With PBEsol on HSE06 geometries, we obtain for the (O_i–Ga_In) defect complex in bixbyite diindium trioxide (charge +1, spin 1/2, on the In site with 6 O at a mean 2.19 Å, about C1 symmetry, nucleus: In with 6 O at 2.13 to 2.24 Å, 4.7 Å from the atom with the most spin) an e²Qq/h of ¹¹⁵In of -86.8 MHz and a N↑ − N↓ in the atom's Voronoi cell of 0.002 electrons.

Calculations on the (N_O–In_Hf) defect complex in baddeleyite-type hafnium(IV) oxide (charge +1, spin 1/2, on the O site with 3 Hf at a mean 2.08 Å, about C1 symmetry, nucleus: In with 6 O at 2.09 to 2.31 Å, part of the defect, 3.1 Å from the atom with the most spin) with DFT-HSE06 yield an e²Qq/h of ¹¹⁵In of 187 MHz, an asymmetry of the EFG tensor of 0.38 and a N↑ − N↓ in the atom's Voronoi cell of 0.000 electrons.

Calculations on Mn on Ga's site in InGaZnO4 (space group P2/m) (Ga and Zn ordered in rows, charge -1, spin 5/2, about Cs symmetry, nucleus: In with 6 O at 2.17 to 2.23 Å, 3.66 Å from the atom with the most spin) with DFT-HSE06 yield an e²Qq/h of ¹¹⁵In of 185 MHz, an asymmetry of the EFG tensor of 0.27, a N↑ − N↓ in the atom's Voronoi cell of 0.002 electrons, a l = 0 projected spin population in the atom's PAW sphere of 0.001 electrons and a spin-up minus spin-down p occupation in the atom's PAW sphere of 0.001 electrons.